{"formula": "tetragonal zirconium silicon telluride", "sg": "I4/mmm", "xc": "r2SCAN", "density [g/cm³]": 5.76, "energy above competing phases [meV/atom]": 62, "cohesive energy [eV/atom]": 5.04, "states at Fermi level [per eV per atom]": 0.11, "experimental value": "ZrSiTe (tetragonal, P4/nmm): density = 6.309 g/cm³ (X-ray density from lattice parameters)"}
{"formula": "monoclinic BrCl6Pb2Tl", "sg": "P2_1/m", "xc": "r2SCAN+rVV10", "density [g/cm³]": 5.28, "cohesive energy [eV/atom]": 2.96}
{"formula": "Sc2NCl2", "sg": "R-3m", "xc": "r2SCAN+rVV10", "density [g/cm³]": 3.41, "energy above competing phases [meV/atom]": -43, "cohesive energy [eV/atom]": 5.49, "states at Fermi level [per eV per atom]": 0.28}
{"formula": "BaOs2P2", "sg": "I4/mmm", "xc": "PBE", "density [g/cm³]": 9.47, "energy above competing phases [meV/atom]": -107, "cohesive energy [eV/atom]": 5.82, "states at Fermi level [per eV per atom]": 0.39}
{"formula": "orthorhombic Ga3Zr2", "sg": "Fdd2", "xc": "r2SCAN", "density [g/cm³]": 7.25, "energy above competing phases [meV/atom]": -3, "cohesive energy [eV/atom]": 4.67, "states at Fermi level [per eV per atom]": 0.46}
{"formula": "rhombohedral Er2Ni2Zr", "sg": "R-3", "xc": "r2SCAN", "density [g/cm³]": 8.93, "energy above competing phases [meV/atom]": 45, "states at Fermi level [per eV per atom]": 1.05}
{"formula": "rhombohedral CuLa3O5", "sg": "R3m", "xc": "r2SCAN", "density [g/cm³]": 5.95, "cohesive energy [eV/atom]": 6.44}
{"formula": "CsRh2AsP", "sg": "I4mm", "xc": "PBE", "density [g/cm³]": 6.25, "energy above competing phases [meV/atom]": -7, "cohesive energy [eV/atom]": 4.43, "states at Fermi level [per eV per atom]": 0.31}